Computed values

At the HISS level, In8BF48As7 (R-3) shows a HISS-predicted energy gap of 0.00 eV.
In experiments on MgO (Fm-3m), the band gap is 7.8 eV (magnesia). According to HISS, B1 MgO has a HISS-predicted energy gap of 7.81 eV and a calculated excess of the smallest direct bandgap over the fundamental bandgap at the HISS level of 0.00 eV.
According to HISS, Ba3Ga2O6 (C2/c) has a HISS-predicted energy gap of 5.30 eV and a calculated excess of the smallest direct bandgap over the fundamental bandgap at the HISS level of 0.00 eV.
According to HISS, CrSb7As24Te48 (Cm) has a HISS-predicted energy gap of 0.71 eV.